DFT results

Formula  Symmetry  System  Functional  Density of states within about 0.2 eV of the Fermi level [states/eV per atom]
ScPdSi  P-6m2  (11-20) surface, slab thickness = 8.4 Å  HSE06  0.274
Ti3Mo2  -  (0001) surface slab, slab thickness ca. 9 Å, Miller indices {111} in the underlying cubic lattice, Mn substitution at the outermost Ti positions  LDA  0.931
Ag4Al5  P-1  (100) surface, 4.0 Å film  PBEsol  0.505
ordered Mg0.8Zn0.2Y  P4/mmm  -  r2SCAN+SOC  1.084
W4Pt5Cu  P4/mmm  -  optPBE-vdW  0.639
Zr4InC2S  P-6m2  (11-20) surface, slab thickness = 5.0 Å  HSE06  0.517
Nb4VGa3  I4/mcm  (101) surface, slab thickness = 11.1 Å  r2SCAN+SOC  0.824
YMn4Si2  Cmmm  (110) surface, 14.7 Å film  optB88-vdW  0.847